Computed values

Q: What does DFT (r2SCAN) give for Au4LaZn6 (space group P-6m2)?
A: The L* value is 87, the CIE a* is 1, the CIELAB b* is 9 and the CIELAB chroma is 9.

Q: What does DFT (r2SCAN) give for Ag3F10K4 (space group I4/mmm)?
A: The average QTAIM atomic volume of K is 20.4 Å3, the average QTAIM atomic volume of Ag is 14.0 Å3 and the average QTAIM atomic volume of F is 15.7 Å3.

Q: What does r2SCAN + spin-orbit coupling give for Co8ZnZr3 (space group R3m)?
A: The magnetocrystalline anisotropy constant is 0.17 MJ/m³, the magnetic anisotropy energy (MAE) is 0.021 meV per magnetic atom, the magnetocrystalline anisotropy field μ₀H_A is 0.63 T, the magnetic hardness parameter κ is 0.69, the theoretical (BH)_max is 89 kJ/m³ and the spin magnetization is 0.67 T.

Task: estimate the DFT (r2SCAN) result for CaN4Sc2Si (space group Cmcm).
Answer: bulk modulus B0 174 GPa

Task: estimate the DFT (r2SCAN) result for Ga2In2Pt3 (space group C2/m).
Answer: absorption cross section per unit volume of a small sphere in water from 400 to 700 nm 18 μm²/μm³ and absorption cross section per unit volume of a small sphere in water from 700 to 1350 nm 5.7 μm²/μm³

Task: estimate the DFT (r2SCAN) result for CaNbO3 (space group R3c).
Answer: optical reflectivity R at 450 nm 6 %, optical reflectivity R at 550 nm 3 %, optical reflectivity R at 633 nm 36 % and optical reflectivity R at 650 nm 43 %

Q: What does r2SCAN+U give for NpO6PuRb2 (space group Fm-3m)?
A: The magnitude of the Np spin magnetic moment with spin-orbit coupling is 1.03 Bohr magnetons and the magnitude of the Pu spin magnetic moment with spin-orbit coupling is 3.34 Bohr magnetons.

Q: What does DFT (r2SCAN) give for Ag8Au (space group I4/mmm)?
A: The mean atomic volume is 17.3 Å³ per atom.

Task: estimate the DFT (r2SCAN) result for InNb2Ta2 (space group C2/m).
Answer: Vzz at the Ta nucleus 21.7 ×10²¹ V/m², ηQ(Ta) 0.46, abs(CQ) for Ta 1666 MHz, highest pure quadrupole resonance frequency of tantalum 349 MHz, Vzz at the Nb nucleus -5.54 ×10²¹ V/m² and ηQ(Nb) 0.28

Q: What does DFT (r2SCAN) give for Ag2GaMg2 (space group Cmc21)?
A: The g(EF) is 0.24 per eV per atom.

Q: What does DFT (r2SCAN) give for O3SnTa (space group C2)?
A: The elastic modulus c46 is -0.2 GPa.

Q: What does DFT (r2SCAN) give for Co2Si2Yb (space group I4/mmm)?
A: The nearest-neighbour Co–Si distance is 2.25 Å and the nearest-neighbour Yb–Si distance is 2.99 Å.